DFT results

crystal, symmetry, case, theory, remark, result
low quartz (O2Si), -, "Tc(Si), net spin 4 μB at charge -1 and 3 μB at charge -2", HSE06 hybrid DFT, such values missed their lab check, "lattice relaxation energy in charge state -1, starting from the relaxed structure of charge state -2 1.07 eV; Huang–Rhys factor S for relaxation in charge state -1 from the geometry of charge state -2 36; ħω_eff, charge state q = -1, along the -1/-2 configuration coordinate 22 meV; lattice relaxation energy in charge state -2, starting from the relaxed structure of charge state -1 1.09 eV; Huang–Rhys factor S for relaxation in charge state -2 from the geometry of charge state -1 34; ħω_eff, charge state q = -2, along the -1/-2 configuration coordinate 24 meV"
HfO4Zr, Pc, "v(O)-Si(Hf) pair, on the O site with 2 Hf + 1 Zr neighbours at a mean 2.11 Å, net spin 0 μB at charge 0 and 1 μB at charge -1, in a metastable form at charge 0", r2SCAN meta-GGA, from an extrapolated curve; such values missed their lab check, "lattice relaxation energy in charge state -1, starting from the relaxed structure of charge state 0 0.97 eV"
zinc-blende SiGe, F-43m, "Sb on Si's site next to a vacancy of Si, an ordered alloy, net spin 2 μB at charge -1 and 1 μB at charge -2", r2SCAN meta-GGA, the same atoms are lower as another defect; the spin is unsure; a lower electronic state was found; it has rearranged away from the named sites; such values missed their lab check, "lattice relaxation energy in charge state -2, starting from the relaxed structure of charge state -1 0.45 eV"
diamond cubic Si, Fd-3m, "Al(Si)-Al(Si) pair, net spin 1 μB at charge -1 and 0 μB at charge -2", r2SCAN meta-GGA, the pair isn't bound at some charges; one charge would lose its carrier to a band; such values missed their lab check, "lattice relaxation energy in charge state -1, starting from the relaxed structure of charge state -2 0.16 eV; Huang–Rhys factor S for relaxation in charge state -1 from the geometry of charge state -2 5.6; ħω_eff, charge state q = -1, along the -1/-2 configuration coordinate 28 meV; lattice relaxation energy in charge state -2, starting from the relaxed structure of charge state -1 0.17 eV; Huang–Rhys factor S for relaxation in charge state -2 from the geometry of charge state -1 5.3; ħω_eff, charge state q = -2, along the -1/-2 configuration coordinate 32 meV"
beta-Ga2O3, -, "v(O)-Li(Ga) pair, on the Ga site with 4 O neighbours at a mean 1.84 Å and the O site with 3 Ga neighbours at a mean 1.91 Å, net spin 2 μB at charge +2 and 1 μB at charge +1", DD-r2SCAN, such values missed their lab check, "lattice relaxation energy in charge state +2, starting from the relaxed structure of charge state +1 1.30 eV; Huang–Rhys factor S for relaxation in charge state +2 from the geometry of charge state +1 33; ħω_eff, charge state q = +2, along the +2/+1 configuration coordinate 35 meV; lattice relaxation energy in charge state +1, starting from the relaxed structure of charge state +2 1.46 eV; Huang–Rhys factor S for relaxation in charge state +1 from the geometry of charge state +2 33; ħω_eff, charge state q = +1, along the +2/+1 configuration coordinate 40 meV"
zinc-blende AlAs, -, "v(Al), net spin 3 μB at charge 0 and 2 μB at charge -1", r2SCAN meta-GGA, the spin is unsure; such values missed their lab check, "lattice relaxation energy in charge state 0, starting from the relaxed structure of charge state -1 0.21 eV; Huang–Rhys factor S for relaxation in charge state 0 from the geometry of charge state -1 15; ħω_eff, charge state q = 0, along the 0/-1 configuration coordinate 12 meV; lattice relaxation energy in charge state -1, starting from the relaxed structure of charge state 0 0.19 eV; Huang–Rhys factor S for relaxation in charge state -1 from the geometry of charge state 0 12; ħω_eff, charge state q = -1, along the 0/-1 configuration coordinate 14 meV"
bixbyite In2O3, Ia-3, "N on O's site next to a vacancy of O, net spin 1 μB at charge +2 and 0 μB at charge +1, in a metastable form at charge +1", HSE06 hybrid DFT, one charge is never the lowest (negative U); such values missed their lab check, "lattice relaxation energy in charge state +2, starting from the relaxed structure of charge state +1 0.96 eV; Huang–Rhys factor S for relaxation in charge state +2 from the geometry of charge state +1 34; ħω_eff, charge state q = +2, along the +2/+1 configuration coordinate 24 meV; lattice relaxation energy in charge state +1, starting from the relaxed structure of charge state +2 1.03 eV; Huang–Rhys factor S for relaxation in charge state +1 from the geometry of charge state +2 29; ħω_eff, charge state q = +1, along the +2/+1 configuration coordinate 32 meV"
zinc-blende AsGa, F-43m, "H(i)-v(As) pair, net spin 1 μB at charge +1 and 0 μB at charge 0", HISS, one charge is never the lowest (negative U); from an extrapolated curve; such values missed their lab check, "lattice relaxation energy in charge state +1, starting from the relaxed structure of charge state 0 0.87 eV"
wurtzite OZn, P63mc, "Te(O), net spin 0 μB at charge +6 and 1 μB at charge +5", HSE06 hybrid DFT, the same atoms are lower as another defect; it has rearranged away from the named sites; one charge is never the lowest (negative U); an unsure charge correction; such values missed their lab check, "lattice relaxation energy in charge state +6, starting from the relaxed structure of charge state +5 2.28 eV"
monoclinic HfO2, P21/c, "H(i)-Ca(Hf) pair, net spin 1 μB at charge +2 and 0 μB at charge +1", HSE06 hybrid DFT, the same atoms are lower as another defect; from an extrapolated curve; such values missed their lab check, "lattice relaxation energy in charge state +2, starting from the relaxed structure of charge state +1 1.03 eV; Huang–Rhys factor S for relaxation in charge state +2 from the geometry of charge state +1 33"
β-N4Si3, -, "v(N)-Hf(Si) pair, on the N site with 3 Si neighbours at a mean 1.73 Å, net spin 0 μB at charge -1 and 1 μB at charge -2, in a metastable form at charge -2", HISS, such values missed their lab check, "lattice relaxation energy in charge state -1, starting from the relaxed structure of charge state -2 0.70 eV; Huang–Rhys factor S for relaxation in charge state -1 from the geometry of charge state -2 13; ħω_eff, charge state q = -1, along the -1/-2 configuration coordinate 43 meV; lattice relaxation energy in charge state -2, starting from the relaxed structure of charge state -1 0.68 eV; Huang–Rhys factor S for relaxation in charge state -2 from the geometry of charge state -1 12; ħω_eff, charge state q = -2, along the -1/-2 configuration coordinate 44 meV"
monoclinic O2Zr, -, "Mg(Zr), net spin 2 μB at charge +2 and 1 μB at charge +1", DD-r2SCAN, the same atoms are lower as another defect; from an extrapolated curve; such values missed their lab check, "lattice relaxation energy in charge state +2, starting from the relaxed structure of charge state +1 1.18 eV; Huang–Rhys factor S for relaxation in charge state +2 from the geometry of charge state +1 30"
zinc-blende InP, -, C(In), DD-RSH-CAM, "unreliable, as a larger cell changes the relaxation energy greatly; this method missed its lab check on levels", lattice relaxation energy for hole capture by the 0 charge state 0.41 eV
anatase O2Ti, -, "Cu(Ti), net spin 2 μB at charge -1 and 1 μB at charge -2", HISS, a lower electronic state was found; such values missed their lab check, "lattice relaxation energy in charge state -1, starting from the relaxed structure of charge state -2 1.21 eV; Huang–Rhys factor S for relaxation in charge state -1 from the geometry of charge state -2 24; ħω_eff, charge state q = -1, along the -1/-2 configuration coordinate 45 meV; lattice relaxation energy in charge state -2, starting from the relaxed structure of charge state -1 1.26 eV; Huang–Rhys factor S for relaxation in charge state -2 from the geometry of charge state -1 30; ħω_eff, charge state q = -2, along the -1/-2 configuration coordinate 36 meV"
O4SiZr, I41/amd, "v(Zr), net spin 0 μB at charge -2 and 1 μB at charge -3", HISS, a lower electronic state was found; one charge is never the lowest (negative U); such values missed their lab check, "lattice relaxation energy in charge state -2, starting from the relaxed structure of charge state -3 3.61 eV; lattice relaxation energy in charge state -3, starting from the relaxed structure of charge state -2 5.10 eV"
α-Al2O3, R-3c, "W(Al), net spin 2 μB at charge -1 and 1 μB at charge -2", DD-r2SCAN, one charge is never the lowest (negative U); a lower state was found; such values missed their lab check, "lattice relaxation energy in charge state -1, starting from the relaxed structure of charge state -2 2.76 eV; Huang–Rhys factor S for relaxation in charge state -1 from the geometry of charge state -2 74; ħω_eff, charge state q = -1, along the -1/-2 configuration coordinate 34 meV; lattice relaxation energy in charge state -2, starting from the relaxed structure of charge state -1 1.07 eV; Huang–Rhys factor S for relaxation in charge state -2 from the geometry of charge state -1 27; ħω_eff, charge state q = -2, along the -1/-2 configuration coordinate 29 meV"
4H-SiC, P63mc, "Cl on C's site next to vanadium (V, which isn't a vacancy) on Si's site, on the quasi-cubic site of C and the quasi-cubic site of Si, net spin 2 μB at charge +2 and 3 μB at charge +1", HISS, the spin is unsure; such values missed their lab check, "lattice relaxation energy in charge state +2, starting from the relaxed structure of charge state +1 0.77 eV; Huang–Rhys factor S for relaxation in charge state +2 from the geometry of charge state +1 15; ħω_eff, charge state q = +2, along the +2/+1 configuration coordinate 49 meV; lattice relaxation energy in charge state +1, starting from the relaxed structure of charge state +2 0.43 eV; Huang–Rhys factor S for relaxation in charge state +1 from the geometry of charge state +2 8.2; ħω_eff, charge state q = +1, along the +2/+1 configuration coordinate 45 meV"
sphalerite (SZn), -, "Au(Zn), net spin 1 μB at charge 0 and 0 μB at charge -1", r2SCAN meta-GGA, such values missed their lab check, "lattice relaxation energy in charge state 0, starting from the relaxed structure of charge state -1 0.23 eV; Huang–Rhys factor S for relaxation in charge state 0 from the geometry of charge state -1 22; ħω_eff, charge state q = 0, along the 0/-1 configuration coordinate 7 meV; lattice relaxation energy in charge state -1, starting from the relaxed structure of charge state 0 0.26 eV; Huang–Rhys factor S for relaxation in charge state -1 from the geometry of charge state 0 25; ħω_eff, charge state q = -1, along the 0/-1 configuration coordinate 8 meV"
B1 MgO, -, "Ag(Mg), net spin 1 μB at charge +2 and 2 μB at charge +1", r2SCAN meta-GGA, one charge would lose its carrier to a band; from an extrapolated curve; such values missed their lab check, "lattice relaxation energy in charge state +2, starting from the relaxed structure of charge state +1 0.89 eV; Huang–Rhys factor S for relaxation in charge state +2 from the geometry of charge state +1 13"
w-AlN, -, "Ir(Al), net spin 2 μB at charge 0 and 3 μB at charge -1", DD-r2SCAN, such values missed their lab check, "lattice relaxation energy in charge state 0, starting from the relaxed structure of charge state -1 0.93 eV; Huang–Rhys factor S for relaxation in charge state 0 from the geometry of charge state -1 41; ħω_eff, charge state q = 0, along the 0/-1 configuration coordinate 19 meV; lattice relaxation energy in charge state -1, starting from the relaxed structure of charge state 0 1.03 eV; Huang–Rhys factor S for relaxation in charge state -1 from the geometry of charge state 0 42; ħω_eff, charge state q = -1, along the 0/-1 configuration coordinate 20 meV"
2H-Se2W, -, "Re(W), net spin 0 μB at charge +1 and 1 μB at charge 0", HISS, such values missed their lab check, "lattice relaxation energy in charge state +1, starting from the relaxed structure of charge state 0 0.33 eV; Huang–Rhys factor S for relaxation in charge state +1 from the geometry of charge state 0 22; ħω_eff, charge state q = +1, along the +1/0 configuration coordinate 15 meV; lattice relaxation energy in charge state 0, starting from the relaxed structure of charge state +1 0.25 eV; Huang–Rhys factor S for relaxation in charge state 0 from the geometry of charge state +1 17; ħω_eff, charge state q = 0, along the +1/0 configuration coordinate 14 meV"
wurtzite GaN, -, "N(i)-In(Ga) pair, net spin 1 μB at charge 0 and 0 μB at charge -1", HSE06 hybrid DFT, the pair isn't bound at some charges; such values missed their lab check, "lattice relaxation energy in charge state 0, starting from the relaxed structure of charge state -1 0.87 eV; Huang–Rhys factor S for relaxation in charge state 0 from the geometry of charge state -1 26; ħω_eff, charge state q = 0, along the 0/-1 configuration coordinate 30 meV; lattice relaxation energy in charge state -1, starting from the relaxed structure of charge state 0 0.84 eV; Huang–Rhys factor S for relaxation in charge state -1 from the geometry of charge state 0 22; ħω_eff, charge state q = -1, along the 0/-1 configuration coordinate 34 meV"
rutile GeO2, P42/mnm, "Zn on Ge's site, net spin 2 μB at charge 0 and 1 μB at charge -1, in a metastable form at charge 0", HSE06 hybrid DFT, from an extrapolated curve; such values missed their lab check, "lattice relaxation energy in charge state 0, starting from the relaxed structure of charge state -1 0.87 eV; Huang–Rhys factor S for relaxation in charge state 0 from the geometry of charge state -1 19"
bixbyite O3Y2, -, "Sb(Y), on the Y site with 6 O neighbours at a mean 2.28 Å, net spin 0 μB at charge +2 and 1 μB at charge +1", HISS, one charge is never the lowest (negative U); such values missed their lab check, "lattice relaxation energy in charge state +2, starting from the relaxed structure of charge state +1 2.03 eV; Huang–Rhys factor S for relaxation in charge state +2 from the geometry of charge state +1 33; ħω_eff, charge state q = +2, along the +2/+1 configuration coordinate 60 meV; lattice relaxation energy in charge state +1, starting from the relaxed structure of charge state +2 1.33 eV; Huang–Rhys factor S for relaxation in charge state +1 from the geometry of charge state +2 27; ħω_eff, charge state q = +1, along the +2/+1 configuration coordinate 45 meV"